HSE06 on r2SCAN geometries predicts that an O atom (neighbours Ga at 1.97 Å (which has 6 O), Ga at 2.00 Å (5 O), In at 2.11 Å (6 O), In at 2.30 Å (5 O); 3.09 Å from the defect) at an O vacancy (charge +1; the missing O was bonded to 1 In, 2 Ga and 1 Zn; nearest metals In at 2.1 Å, Ga at 2.4 Å, Zn at 2.6 Å, Ga at 2.8 Å and Zn at 3.2 Å) in amorphous In-Ga-Zn oxide (In:Ga:Zn = 1:4:1) (remark: not checked against measurements; a learned potential made the glass; this form is never the stable one in HSE06) has a contact hyperfine parameter for O-17 of -41.7 MHz, a principal ¹⁷O HFCC (smallest in magnitude) of -34.3 MHz, a ¹⁷O HFC tensor principal value of intermediate magnitude of -34.3 MHz and a principal value of A(¹⁷O) with the largest magnitude of -56.6 MHz.
RPBE//r2SCAN+rVV10 predicts that the reaction H2S(g) → S(surface) + H2(g) on Ir(111) + 15.7 S/nm² (adsorbed on the bare surface) (cell area 0.76 nm²) (remark: r2SCAN+rVV10 missed its lab check; a rebuilt layer, which a real surface needn't reach) has an average reaction energy from zero to this coverage of -0.18 eV.
HSE06 on r2SCAN geometries predicts that an O atom (bonded to 1 In and 3 Zn; 2.84 Å from the defect) at an O vacancy (charge 0; the missing O was bonded to 4 Zn; nearest metals Zn at 1.7 Å, Zn at 1.9 Å, Zn at 2.1 Å, Zn at 2.8 Å and Zn at 2.9 Å) in amorphous In-Zn mixed oxide with a molar In-to-Zn ratio of 1:5 (remark: such values missed their lab check; a learned potential made the glass; it may ionize in a larger cell) has a C_Q (e²qQ/h) of ¹⁷O of -1.36 MHz.
ωB97M-V//PBE0-D3(BJ) predicts that the gas-phase reaction ZrCl4(CO) → ZrCl4 + CO (remark: not checked against measurements) has a bond strength as the dissociation enthalpy at T = 298 K of 21.3 kJ mol⁻¹, a ΔG (298 K, 1 bar) of -17 kJ mol⁻¹, a ΔG (500 K, 1 bar) of -45 kJ mol⁻¹ and a ΔG (700 K, 1 bar) of -71 kJ mol⁻¹.
DFT-r2SCAN gives Sb_Si in FeSi-type ruthenium monosilicide a Q_Bader(Sb), q = +1 of 0.54 e and a Q_Bader(Sb), q = 0 of 0.52 e.
r2SCAN ΔSCF on r2SCAN+rVV10 geometries predicts that a surface Ti atom (bonded to 8 Si, and to I of the adsorbate; 0.1 Å above the adsorbate-free surface's top heavy atom; one of 2 alike) beside intact adsorbed HfI4 on pristine C54 TiSi₂(001) (surface concentration Γ = 0.64 nm⁻²) (remark: its lab check passed, but had no case like this; the thin slab distorts; the surface is metastable, as it has a lower form) has a Ti 2p3/2 binding energy shift relative to the substrate peak of 0.63 eV, a Ti 2p3/2 initial-state shift vs. the substrate line of 0.94 eV and a final-state contribution to the Ti 2p3/2 core-level shift relative to the substrate peak of -0.31 eV.
PBEsol + defect scattering theory gives off-center Pt on Zr's site in ZrSi2 (space group Cmcm) (remark: not checked against measurements) an orientationally averaged specific residual resistivity (dilute limit) of 72.1 μΩ cm per at.%.
LAK predicts that Ti on Hf's site in a stack of amorphous HfO₂ between TiN(001) electrodes (mixed N/O site (1 N, 5 O), 2.1 Å from the electrode's outermost plane at interface 1, 8.6×10¹³ cm⁻²) (remark: one site in one model; only its sign was checked against measurements) has an electron barrier shift (positive for an increase in effective work function) of 0.16 eV.